Computed values

## SnCd3STe3 (space group P3m1), +0.8% (11-20) biaxial strain
MS0 results
E_strained − E_unstrained: 0.350 meV per atom
mean in-plane stress (negative in compression): 0.317 GPa

## HgZn3S2Se2 (space group R3m), +1% (0001) biaxial strain
PBEsol results
E_strained − E_unstrained: 1.492 meV per atom
mean in-plane stress (negative in compression): 1.131 GPa

## Lu3PdNi2 (space group P4/mmm), +2% biaxial strain in the (100) plane
MACE-MPA-0 (machine-learned potential) results
E_strained − E_unstrained: 7.700 meV per atom
mean in-plane stress (negative in compression): 3.214 GPa

## CaCuO2 (space group Cmmm), +3% equibiaxial strain in (010), other strain components zero
MACE-MPA-0 (machine-learned potential) results
E_strained − E_unstrained: 18.27 meV per atom
mean in-plane stress (negative in compression): 7.475 GPa

## Ge2SeTe (space group Cm), +3% equibiaxial strain in (001), other strain components zero
PBEsol results
E_strained − E_unstrained: 12.45 meV per atom
mean in-plane stress (negative in compression): 2.646 GPa

## 1T-VTe2 (space group P-3m1), -1.5% biaxial strain in the (0001) plane
rev-vdW-DF2 results
E_strained − E_unstrained: 2.070 meV per atom
mean in-plane stress (negative in compression): -0.892 GPa

## rock-salt YN (space group Fm-3m), +2% uniaxial strain along [001]
PET-OMAD-S (machine-learned potential) results
E_strained − E_unstrained: 4.891 meV per atom
uniaxial stress (tension positive): 5.284 GPa

## BaHfSb2O8 (space group C2/m), +1.5% biaxial strain in the (001) plane
MACE-MPA-0+D3(BJ) (machine-learned potential) results
E_strained − E_unstrained: 2.283 meV per atom
mean in-plane stress (negative in compression): 1.374 GPa

## In7Pb5 (space group Pmm2), +2.25% (001) biaxial strain
HSE06 results
remark: doubtful
E_strained − E_unstrained: 2.976 meV per atom

## rock-salt indium(II) telluride, +1% strain applied along the [110] axis
PET-MAD-S 1.6 (machine-learned potential) results
E_strained − E_unstrained: 0.278 meV per atom
uniaxial stress (tension positive): 0.303 GPa

## Pb2MgCdSn2Se6 (space group C2), -0.5% (010) biaxial strain
PBEsol results
E_strained − E_unstrained: 0.489 meV per atom
mean in-plane stress (negative in compression): -0.522 GPa

## SrLaAgSe3 (space group C2/m), +0.75% (010) biaxial strain
PBEsol results
E_strained − E_unstrained: 0.727 meV per atom
mean in-plane stress (negative in compression): 0.590 GPa

## MnCo3 (space group P6_3/mmc), +2% (0001) biaxial strain
MACE-MPA-0 (machine-learned potential) results
E_strained − E_unstrained: 7.834 meV per atom
mean in-plane stress (negative in compression): 5.428 GPa

## Mn3Al5 (space group Cmmm), -0.75% biaxial strain in the (001) plane
PET-OMat-S (machine-learned potential) results
E_strained − E_unstrained: 0.918 meV per atom
mean in-plane stress (negative in compression): -1.443 GPa

## Ti2SiGe (space group Pmmm), strained +1.5% in shear between [001] and [100]
PET-OMat-S (machine-learned potential) results
E_strained − E_unstrained: 0.476 meV per atom
shear stress: 0.664 GPa

## SnTe2 (tin ditelluride) (space group Pa-3), -3% (111) biaxial strain
PET-OMat-S (machine-learned potential) results
E_strained − E_unstrained: 5.036 meV per atom
mean in-plane stress (negative in compression): -0.759 GPa